Calculated properties

Crystal; Symmetry; Method; Mean atoms-in-molecules (AIM) charge on Ba [e]; Mean atoms-in-molecules (AIM) charge on La [e]; Mean atoms-in-molecules (AIM) charge on Mg [e]
BaLaMg6; Amm2; DFT-r2SCAN; 0.87; 0.83; -0.28